{"formula": "zinc manganese tungsten bromide (ZnMnWBr7)", "sg": "C2, no. 5", "xc": "r2SCAN+U+rVV10", "E_hull (compound itself excluded from the hull) [meV/atom]": 52}
{"formula": "strontium nickel ruthenium oxide (Sr2NiRuO6)", "sg": "I4/m, no. 87", "xc": "r²SCAN", "ρ [g/cm³]": 6.05, "E_coh per atom [eV/atom]": 5.17, "N(EF) [per eV per atom]": 0.561}
{"formula": "Tl4Cu2Fe4O9", "sg": "P-1", "case": "transition: Néel", "xc": "r2SCAN linear response, Monte Carlo", "AFM transition temperature T_N from linear-response Jij [K]": 726}
{"formula": "thallium bismuth cadmium telluride (TlBiCdTe3)", "sg": "Cmcm, no. 63", "xc": "HSE06", "theoretical energy band gap [eV]": 1.2}
{"formula": "manganese monoselenide", "sg": "P4/nmm, no. 129", "xc": "r2SCAN+rVV10", "ρ [g/cm³]": 4.80, "E_hull (compound itself excluded from the hull) [meV/atom]": 54, "E_coh per atom [eV/atom]": 3.96, "experimental value": "MnSe (Fm-3m): cohesive energy 680 kJ/mol (heats of formation); MnSe (cubic, Fm-3m): density 5.35 g/cm³"}
{"formula": "Sc2Ni2Pb intermetallic", "sg": "Cmmm, no. 65", "xc": "r²SCAN", "net spin moment [Bohr magnetons per atom]": 0.0}
{"formula": "CoO(OH)·H2O", "sg": "Cm, no. 8", "xc": "r2SCAN+rVV10", "formation enthalpy [eV/atom]": -1.1, "experimental value": "Co(OH)3 (phase not stated): formation enthalpy -716.7 kJ/mol (298 K)"}
{"formula": "Na2Fe(SO4)2", "sg": "C2/c", "xc": "r²SCAN", "formation enthalpy [eV/atom]": -1.7}
{"formula": "LiPtSn4 intermetallic", "sg": "I4/mcm, no. 140", "xc": "r²SCAN", "net spin moment [Bohr magnetons per atom]": 0.0}
{"formula": "PdCl3", "sg": "P21/c", "xc": "r2SCAN+rVV10", "maximum local magnetic moment [μB]": 0.66, "saturation magnetisation μ_0M_s [T]": 0.00, "energy of the lowest non-ferromagnetic order relative to the ferromagnetic state [meV per magnetic atom]": -11.8}
{"formula": "calcium zinc silicide (CaZnSi)", "sg": "P63/mmc, no. 194", "xc": "r²SCAN", "ρ [g/cm³]": 3.51, "E_hull (compound itself excluded from the hull) [meV/atom]": -73, "E_coh per atom [eV/atom]": 3.27, "N(EF) [per eV per atom]": 0.14}
{"formula": "copper dinitrate", "sg": "C2/c, no. 15", "xc": "r2SCAN+rVV10", "maximum local magnetic moment [μB]": 0.64, "saturation magnetisation μ_0M_s [T]": 0.00, "energy of the lowest non-ferromagnetic order relative to the ferromagnetic state [meV per magnetic atom]": -36}
{"formula": "NaNi2AlO6", "sg": "P312", "xc": "r2SCAN+rVV10", "theoretical energy band gap [eV]": 2.0}
{"formula": "Nb2Ni2In", "sg": "P4/mbm", "xc": "r²SCAN", "elastic shear modulus [GPa]": 56.9, "Young modulus [GPa]": 155}
{"formula": "silver magnesium platinum oxide (AgMgPtO4)", "sg": "Imma, no. 74", "xc": "r²SCAN", "mean atomic volume [Å3/atom]": 12}
{"formula": "Pd3Ga", "sg": "Cmcm", "xc": "PBE", "B0 [GPa]": 156}
{"formula": "Be2ReO5F", "sg": "P-1, no. 2", "xc": "r2SCAN+rVV10", "ρ [g/cm³]": 4.55, "E_hull (compound itself excluded from the hull) [meV/atom]": 45, "E_coh per atom [eV/atom]": 5.81}
{"formula": "strontium hafnium titanium oxide (Sr2HfTiO6)", "sg": "R32, no. 155", "xc": "r²SCAN", "net spin moment [Bohr magnetons per atom]": 0.0}
{"formula": "C8P2O5", "sg": "R32, no. 155", "xc": "r2SCAN+rVV10", "mean atomic volume [Å3/atom]": 14}
{"formula": "cubic perovskite potassium trifluoronickelate", "xc": "PBE", "net spin moment [Bohr magnetons per atom]": 0.0}
{"formula": "sodium lithium beryllium arsenide (NaLiBe2As2)", "sg": "P4/nmm, no. 129", "case": "gap: HSE06, wavelength: 589, thickness: 500", "xc": "r2SCAN+rVV10 with independent particles and HSE06's gap, at 589 nm", "n(589 nm)": 3.11, "birefringence at a wavelength of 589 nm": 0.161}
{"formula": "ScCoSn intermetallic", "sg": "P42/mmc, no. 131", "xc": "PBE, unrelaxed", "average altermagnetic spin-splitting energy at the PBE level [eV]": 0.000, "max. AM spin splitting (DFT-PBE) [eV]": 0.00, "degree of spin polarisation of a current flowing in the optimum direction at the PBE level [%]": 0.0, "maximum local magnetic moment (PBE) [μB]": 0.00}
{"formula": "Mg2OTe", "sg": "Pna21, no. 33", "xc": "PBE", "formation enthalpy [eV/atom]": -1.7}
{"formula": "Ni6Sn2Si", "sg": "P-62m", "xc": "r²SCAN", "formation enthalpy [eV/atom]": -0.2}
{"formula": "GaAsO4", "sg": "I41md", "xc": "PBE", "net spin moment [Bohr magnetons per atom]": 0.0}
{"formula": "Li3Sb", "sg": "Fm-3m", "xc": "r²SCAN", "theoretical energy band gap [eV]": 1.1, "experimental value": "band gap 1.25 eV (β)"}
{"formula": "Mn3FeO4", "sg": "I222", "xc": "r2SCAN+U", "remark": "the magnetic order is undecided", "maximum local magnetic moment [μB]": 4.01, "saturation magnetisation μ_0M_s [T]": 0.00}
{"formula": "Ba3MnO4", "sg": "P21", "xc": "r2SCAN+rVV10", "maximum local magnetic moment [μB]": 3.78, "saturation magnetisation μ_0M_s [T]": 0.00, "energy of the lowest non-ferromagnetic order relative to the ferromagnetic state [meV per magnetic atom]": -3.2}
{"formula": "LiCa2AlGe2", "sg": "Pmc21", "xc": "r²SCAN", "ρ [g/cm³]": 3.38, "E_hull (compound itself excluded from the hull) [meV/atom]": -67, "E_coh per atom [eV/atom]": 3.51, "N(EF) [per eV per atom]": 0.05}
{"formula": "lutetium tantalum nitride (LuTaN2)", "sg": "Fm-3m, no. 225", "xc": "r²SCAN", "mean atomic volume [Å3/atom]": 11}
{"formula": "chromium titanium oxide (CrTiO4)", "sg": "Cmmm, no. 65", "xc": "r2SCAN+rVV10", "mean atomic volume [Å3/atom]": 10}
{"formula": "RuTe2", "sg": "Pa-3", "xc": "r²SCAN", "ρ [g/cm³]": 8.85, "E_hull (compound itself excluded from the hull) [meV/atom]": 11, "E_coh per atom [eV/atom]": 4.00, "experimental value": "density 9.066 g/cm³ (pyrite)"}